Q: What does PBEsol ΔSCF on r2SCAN+rVV10 geometries give for an F atom (bonded to C; one of 2 alike) of intact adsorbed CHF3 on clean β-Si₃N₄(0001) slab (coverage 0.67 × 10¹⁴ cm⁻²) (remark: its lab check passed, but had no case like this; the surface is metastable, as it has a lower form; at best metastable, as a reacted form is lower; less sure, as electrons probably drifted into a level that the hole pulls down)?
A: The F 1s binding energy (referenced to the vacuum level of the adsorbate-free surface, calibrated to one measured line) is 694.98 eV.